formula	space group	functional	GH [GPa]	aggregate Young's modulus Y (VRH) [GPa]	elastic stiffness c11 [GPa]	elastic stiffness c12 [GPa]	elastic stiffness c13 [GPa]
ordered Si₀.₅Sn₀.₅	P6̄m2, #187	r²SCAN	41.40	101.9	126.8	37.48	23.05